Task: estimate the MS-B86bl result for a Cu-on-Al substitution in Fe2Al3Si [Fd-3m, no. 227] (1/12 substitution).
Answer: DOS near E_F (about ±0.4 eV) 0.532 states/eV per atom

Q: What does DFT (LDA) give for a neutral Sb vacancy (4-fold site) in Ca3Ni2Zn2Sb4 [P-3m1, no. 164] (33-site supercell, all Δμ = 0 relative to the elemental phases) (remark: doubtful: it includes the strain energy of another functional's geometry)?
A: The formation energy E_f is 1.75 eV.

Task: estimate the DFT-HSE06 result for a (10-10)-oriented InSnBr3 surface [R-3, no. 148] (t_film = 4.5 Å).
Answer: calculated direct band gap 3.658 eV

Task: estimate the DFT-r2SCAN result for a Mn-on-Mo substitution in NbMoSi [P-62m, no. 189] (with 16.7% manganese).
Answer: a-axis length 6.852 Å, c 3.330 Å, average bond length at the dopant site (4 nearest neighbors) 2.427 Å and change in cell volume per atom -1.940 %

Task: estimate the HSE12s result for a (11-20)-oriented BaPdZn2 surface [R3m, no. 160] (t_film = 8.8 Å).
Answer: calculated energy gap 0.00 eV

Q: What does DFT-HSE06 give for a neutral In vacancy (site 3 of 3) in a sheet of ordered In0.875Ga0.125Se (supercell of 32 atoms) (remark: doubtful)?
A: The work function Φ is 6.04 eV.

Q: What does DFT-r2SCAN give for Re on a lattice site in Pd (with 6.25% rhenium)?
A: The a-axis length is 3.898 Å, the average bond length at the dopant site (12 nearest neighbors) is 2.715 Å and the change in cell volume per atom is -0.833 %.

Task: estimate the OFR2 result for a Mg-on-Hf substitution in orthorhombic-II HfO2 (1/8 substitution) (remark: doubtful: it includes the strain energy of another functional's geometry).
Answer: ΔE_sub 7.26 eV